| crystal | symmetry | method | mean free path of electrons at 300 K in r2SCAN [nm] |
|---|---|---|---|
| LiPd2Sb | Fm-3m | phonons alone in r2SCAN, at 300 K | 6.1 |
| Nb1 W1 | P4/nmm | phonons alone in r2SCAN, at 300 K | 14.2 |